First-principles data

hexagonal GaMg2 (space group P-62c) by r2SCAN meta-GGA => electrical resistivity along the a axis at room temperature 34 uOhm cm, c-axis resistivity at room temperature 27 uOhm cm
Er2CdGe2 (space group P4/mbm) by r2SCAN meta-GGA => electrical resistivity along the a axis at room temperature 41 uOhm cm, c-axis resistivity at room temperature 31 uOhm cm
fct iron platinum by DFT (PBEsol) => electrical resistivity along the a axis at room temperature 3.7 uOhm cm, c-axis resistivity at room temperature 4.5 uOhm cm
orthorhombic Al5Si (space group Cmmm) by r2SCAN meta-GGA => electrical resistivity along the a axis at room temperature 4.7 uOhm cm, 300 K resistivity in the b direction 5.1 uOhm cm, c-axis resistivity at room temperature 4.7 uOhm cm